Simulation summary

DFT-PBEsol gives Ga4PAsSb2 in Pm (+1.2% uniaxial strain along [100]) an E(ε) − E(0) of 0.760 meV/atom and an applied uniaxial stress (σ > 0 for tension) of 0.771 GPa. SCAN predicts that B1 Ga1 P2 in No. 156 (+2% biaxial strain in the (0001) plane) has an E(ε) − E(0) of 10.00 meV/atom and an average in-plane stress (tensile positive) of 4.885 GPa. WC predicts that In3SbP2 in I-4m2 (-1.5% biaxial strain in the (110) plane) has an E(ε) − E(0) of 2.851 meV/atom and an average in-plane stress (tensile positive) of -1.130 GPa. DFT-PBEsol gives La2Au4CdGe in R-3m (+0.8% biaxial strain in the (10-10) plane) an E(ε) − E(0) of 0.460 meV/atom and an average in-plane stress (tensile positive) of 0.555 GPa. PET-OMat-S (machine-learned potential) gives Pb6 Se3 Sn2 Te5 in No. 38 (+0.5% biaxial strain in the (001) plane) an E(ε) − E(0) of 0.532 meV/atom and an average in-plane stress (tensile positive) of 0.513 GPa. PET-OMAD-S+D3(BJ) (machine-learned potential) predicts that Al4 S1 Se3 in No. 156 (+3% biaxial strain in the (0001) plane) has an E(ε) − E(0) of 13.85 meV/atom and an average in-plane stress (tensile positive) of 3.117 GPa. DFT-r2SCAN predicts that MgZn4S5 in R3m (-3.6% uniaxial strain along [11-20]) has an E(ε) − E(0) of 7.817 meV/atom and an applied uniaxial stress (σ > 0 for tension) of -3.443 GPa. DFT-r2SCAN gives In2 S1 Te1 in No. 69 (-1.6% uniaxial strain along [001]) an E(ε) − E(0) of 0.833 meV/atom and an applied uniaxial stress (σ > 0 for tension) of -0.544 GPa. DFT-PBEsol gives Zn2SiGeN4 in Pc (-2% biaxial strain in the (001) plane) an E(ε) − E(0) of 10.60 meV/atom and an average in-plane stress (tensile positive) of -7.772 GPa. Stillinger-Weber (force field) predicts that Cd4SSeTe2 in R3m (+1.5% biaxial strain in the (0001) plane) has an E(ε) − E(0) of 3.900 meV/atom and an average in-plane stress (tensile positive) of 1.390 GPa. DFT-PBEsol gives a nanosheet of Cl2 P2 Ti1 Zr1 (+1% biaxial strain in its plane) an E(ε) − E(0) of 2.043 meV/atom and an average in-plane stress (tensile positive) of 1.226 N/m. PET-OMat-S (machine-learned potential) gives MnFeCo2Pt2Ni2 in P4/mmm (+2.4% biaxial strain in the (001) plane, other dimensions held) an E(ε) − E(0) of 16.41 meV/atom and an average in-plane stress (tensile positive) of 8.444 GPa. DFT-r2SCAN predicts that 4H-silicon carbide in No. 186 (-0.5% uniaxial strain along [0001]) has an E(ε) − E(0) of 0.478 meV/atom and an applied uniaxial stress (σ > 0 for tension) of -2.878 GPa. PET-OMat-S (machine-learned potential) predicts that C1 Mo2 N2 Ta1 in No. 8 (+1.6% biaxial strain in the (100) plane) has an E(ε) − E(0) of 11.12 meV/atom and an average in-plane stress (tensile positive) of 10.33 GPa. PET-OMAD-S (machine-learned potential) gives TaCuS2 in P63mc (+1.5% biaxial strain in the (0001) plane) an E(ε) − E(0) of 4.300 meV/atom and an average in-plane stress (tensile positive) of 2.918 GPa. PET-OMat-S (machine-learned potential) predicts that Hf1 O8 Ti3 in No. 12 (+3.6% biaxial strain in the (001) plane) has an E(ε) − E(0) of 27.61 meV/atom and an average in-plane stress (tensile positive) of 10.97 GPa.